DFT results

Ag2LaZn in No. 225 by DFT-r2SCAN -> interband ε2 (0.5 eV) 27, interband ε2 (0.75 eV) 24, interband ε2 (1 eV) 23, interband ε2 (1.25 eV) 30, interband ε2 (1.5 eV) 30, interband ε2 (2 eV) 11
AgBrSeSr in No. 166 by r2SCAN with spin–orbit coupling -> valence spin splitting 0.00 meV, valence spin splitting coefficient α 0.00 eV Å, conduction spin splitting 0.00 meV, conduction spin splitting coefficient α 0.00 eV Å
C16H16O14U in No. 2 by r2SCAN+rVV10 -> bulk over shear modulus 2.13, longitudinal sound speed 3.80 km/s, transverse sound speed 2.04 km/s, mean sound speed 2.28 km/s, Debye temperature 323 K, minimum lattice thermal conductivity 1.0 W/(m K)
BaCoNd2O5 in No. 71 by r2SCAN+U (remark: 4f levels left out) -> energy above hull 0.0 meV/atom, density 6.94 g/cm³, net moment without 4f moments 0.00 μB per formula unit